SnGe4STe4 (R3m), (11-20) surface, 8.4 Å film; HSE06 hybrid DFT; EA 3.85 eV
TaWO$_{4}$ (100) surface (Cmmm), thickness t = 7.0 Å; GGA-PBEsol; work function 5.00 eV
ordered Ga$_{0.5}$Al$_{0.5}$N (P3m1); PET-OMAD-S (machine-learned potential); ΔH$_{f}$ -1.05 eV/atom
AuCu$_{2}$Sn (001) surface (Cmcm), thickness t = 8.8 Å; GGA-PBEsol; mean nearest-neighbour distance 2.675 Å; film thickness measured between the outermost atomic centers 6.934 Å; separation of the closest pair of atoms 2.633 Å
rock-salt ZrN (Fm-3m), (110) surface, 8.0 Å film; WC; work function 2.78 eV; vs measured: ZrN (Fm-3m): work function 3.9 eV
HfSnO$_{4}$ (010) surface (P2$_{1}$/c), thickness t = 7.2 Å; GGA-PBEsol; E$_{surf}$ 1.38 J m-2
zinc-blende GaAs (F-43m), (110) surface, 10.1 Å film; r2SCAN meta-GGA (remark: doubtful: it includes the strain energy of another functional's geometry); E$_{surf}$ 0.72 J m-2; vs measured: surface energy 0.76 J/m² (single crystal, (110) face, double cantilever beam)
InGaAl2Sb4 (R3m), (11-20) surface, 11.0 Å film; GGA-PBE; E$_{vac}$ − E$_{VBM}$ 4.67 eV
AgCuO (100) surface (P4$_{3}$22), thickness t = 13.2 Å; GGA-PBEsol (remark: doubtful: the gap is so narrow that the bands may be crossed or inverted); calculated E$_{g}$ 0.03 eV
aluminum orthophosphate (I$\bar{4}$); GGA-PBEsol; cell length a 5.020 Å; unit-cell edge length c 7.427 Å; theoretical density 2.164 g/cm³; mean nearest-neighbour distance 1.579 Å; P–neighbour distance averaged over the 4 closest atoms 1.543 Å; vs measured: AlPO4 (phase not stated): density 2.56 g/cm³ (specific gravity)
Sn2SSeTe2 (P3m1), Bi substituting for Te (site 1 of 2), 1 in 8; PBE+D3(BJ); cell length a 3.905 Å; unit-cell edge length c 12.73 Å; avg. dopant–NN distance (3 neighbors) 2.972 Å; relative change in volume per atom 2.479 %
disodium selenate (Fddd); GGA-PBE (remark: doubtful); hole eff. mass (directional harmonic avg.) 3.752 m_e